Simulation summary

Ag2CoF6 (space group P21/c)
functional: r2SCAN+U
incompressibility: 34 GPa

Ac2F2SSe (space group P-3m1)
functional: r2SCAN shifted to the HSE06 gap
n_o(589 nm): 2.26
index of refraction along c at a wavelength of 589 nm: 2.31

C4N5S3Cl3 (space group P21/m)
functional: r2SCAN+rVV10 shifted to the HSE06 gap
refractive index n along [010] at λ = 589 nm: 1.87
RI at 589 nm (vibration direction 27° from a): 2.29
n at 589 nm along the indicatrix axis 49° from the crystallographic c axis: 3.00

Al3Au2Hf2PtZr (space group Amm2)
functional: r2SCAN
remark: metallic, and in good metals electrons carry most of the heat
Pugh's ratio B/G: 2.01
longitudinal speed of sound: 4.79 km/s
shear-wave speed c_s: 2.62 km/s
mean sound velocity v_m: 2.92 km/s
T_Debye: 332 K
κ_L,min: 0.81 W/(m K)

Y3Sc3CuTe2 (space group P-62m)
functional: r2SCAN
unscreened Drude plasma energy: 2.21 eV
minimum unscreened plasma energy over polarizations: 1.39 eV
energy of the lowest plasmon mode: 14.00 eV
solar absorptance α_s (opaque): 52 %
visible light transmittance of a 10 nm film: 36 %
width of the hyperbolic frequency range: 0.00 eV

IrRhSe6 (space group P-1)
functional: r2SCAN
calculated VBM–CBM gap: 0.00 eV

BaCrIO6 (space group P312)
functional: r2SCAN
maximum local spin magnetic moment μ_spin within a sphere: 2.37 μB

Cs2PtH6 (space group Fm-3m)
functional: r2SCAN
energy above the convex hull: 0.0 meV atom⁻¹
cohesion energy: 2.82 eV atom⁻¹
density ρ: 4.29 g cm⁻³
formation energy with SOC: -0.479 eV atom⁻¹

AgCa2F6 (space group P-1)
functional: r2SCAN
paramagnetic Curie temperature θ_p: 5.4 K

BaZnCm2S5 (space group I4/mcm)
functional: r2SCAN
magnitude of the Cm spin magnetic moment with spin-orbit coupling: 6.51 μB

Au8Sb2Sn (space group P-1)
functional: r2SCAN
5d-projected electron count per Au site in the occupied bands: 9.7
mean energy of the filled gold 5d states measured from the Fermi level: -4.58 eV
5s-projected electron count per Sn site in the occupied bands: 1.7
mean energy of the filled tin 5s states measured from the Fermi level: -7.28 eV
5p-projected electron count per Sn site in the occupied bands: 2.6
mean energy of the filled tin 5p states measured from the Fermi level: -4.15 eV

CsCl-type LiAg (space group Pm-3m)
functional: r2SCAN
mean net atomic charge of Li from Bader analysis: 0.85 e
mean net atomic charge of Ag from Bader analysis: -0.85 e

Sc8IrIn3 (space group P63mc)
functional: r2SCAN
volume per atom: 22.4 Å³ per atom

LaPd4Sn2Sr (space group P-6m2)
functional: r2SCAN
absorptive part of the interband relative permittivity at 0.5 eV: 32
absorptive part of the interband relative permittivity at 0.75 eV: 24
absorptive part of the interband relative permittivity at 1 eV: 10
absorptive part of the interband relative permittivity at 1.25 eV: 6.4
absorptive part of the interband relative permittivity at 1.5 eV: 7.0
absorptive part of the interband relative permittivity at 2 eV: 6.1

Ag2GaSnTe4 (space group Fmm2)
functional: r2SCAN+rVV10
formation energy from the elements: -0.17 eV atom⁻¹

Au3BiSn2 (space group P21/m)
functional: r2SCAN
average Bader volume of Au: 24.8 Å3
average Bader volume of Sn: 21.3 Å3
average Bader volume of Bi: 26.3 Å3

Ba6Bi2NP (space group P21/c)
functional: r2SCAN+rVV10
formation energy from the elements: -1.09 eV atom⁻¹

CuF6GaNi (space group P-31c)
functional: r2SCAN+U
EFG V_zz (F): -9.11 ×10²¹ V/m²
asymmetry parameter of the electric field gradient at F: 0.54

MoN2Na4O2 (space group P-1)
functional: r2SCAN
elastic constant C11: 102 GPa
elastic constant C12: 30.9 GPa
elastic constant C13: 36.9 GPa
elastic constant C22: 104 GPa
elastic constant C23: 30.8 GPa
elastic constant C33: 87.5 GPa

gamma-trititanium pentaoxide
functional: r2SCAN+U
mean net atomic charge of Ti from Bader analysis: 2.17 e
mean net atomic charge of O from Bader analysis: -1.30 e

BaPt2Si2 (space group C2/m)
functional: r2SCAN
unscreened Drude plasma energy: 3.30 eV
minimum unscreened plasma energy over polarizations: 3.10 eV
energy of the lowest plasmon mode: 12.55 eV
solar absorptance α_s (opaque): 56 %
visible light transmittance of a 10 nm film: 31 %
width of the hyperbolic frequency range: 0.00 eV

BaGa3Ru2 (space group Cmcm)
functional: r2SCAN
5p-projected electron count per Ba site in the occupied bands: 5.9
mean energy of the filled barium 5p states measured from the Fermi level: -13.67 eV
4d-projected electron count per Ru site in the occupied bands: 7.5
mean energy of the filled ruthenium 4d states measured from the Fermi level: -2.07 eV
4s-projected electron count per Ga site in the occupied bands: 1.2
mean energy of the filled gallium 4s states measured from the Fermi level: -6.68 eV

KHSeO3 (space group P-1)
functional: GW (G0W0@r2SCAN)
calculated smallest valence-to-conduction band separation at the same k-point: 7.56 eV
VBM quasiparticle weight Z: 0.80
quasiparticle renormalization factor Z at the CBM: 0.83
bandgap calculated with spin–orbit coupling (SOC): 7.35 eV
calculated minimum direct band gap with spin-orbit coupling: 7.55 eV

Ba2GeLaSe5 (space group Cmc21)
functional: HSE06
calculated VBM–CBM gap: 0.00 eV

BaFe5O15Sr4 (space group P4/mmm)
functional: r2SCAN+U
EFG V_zz (Ba): 1.45 ×10²¹ V/m²
asymmetry parameter of the electric field gradient at Ba: 0.00
magnitude of the Ba quadrupole coupling constant: 8.25 MHz
highest NQR transition frequency for Ba: 4.12 MHz

AsBBa3S7 (space group Pnma)
functional: r2SCAN+rVV10
B–S nearest-neighbor distance: 1.82 Å
As–S nearest-neighbor distance: 2.15 Å
Ba–S nearest-neighbor distance: 3.08 Å

Au6Pd12Zr (space group R-3)
functional: r2SCAN
Zr 4d contribution to N(E_F) in states per eV per Zr atom: 0.20
Pd 4d contribution to N(E_F) in states per eV per Pd atom: 0.41
Au 5d contribution to N(E_F) in states per eV per Au atom: 0.11

AuInSe2 (space group P42/m)
functional: r2SCAN+rVV10
elastic shear modulus: 6.2 GPa
Young's modulus of elasticity: 16.5 GPa
Poisson's coefficient ν: 0.33
density ρ: 6.46 g cm⁻³
bulk modulus B: 15.7 GPa
universal elastic anisotropy (A_U): 5.3

Sc4NiAu2Zn (space group R-3m)
functional: r2SCAN
elastic constant C11: 168 GPa
elastic constant C12: 85.2 GPa
elastic constant C13: 68.0 GPa
elastic constant C33: 186 GPa
elastic constant C44: 36.8 GPa
elastic constant C14: -8.2 GPa

Br6CaMg2 (space group C2/m)
functional: r2SCAN+rVV10
energy above the convex hull: 15 meV atom⁻¹
cohesion energy: 3.53 eV atom⁻¹
density ρ: 3.67 g cm⁻³

Ga2Ti3Zn4 (space group C2/m)
functional: r2SCAN
3d-projected electron count per Ti site in the occupied bands: 3.1
mean energy of the filled titanium 3d states measured from the Fermi level: -1.47 eV
3d-projected electron count per Zn site in the occupied bands: 9.9
mean energy of the filled zinc 3d states measured from the Fermi level: -7.59 eV
4s-projected electron count per Ga site in the occupied bands: 1.4
mean energy of the filled gallium 4s states measured from the Fermi level: -7.18 eV

Li4PuSc3Se8 (space group R-3m)
functional: r2SCAN shifted to the HSE06 gap
n_o(589 nm): 2.87
index of refraction along c at a wavelength of 589 nm: 2.58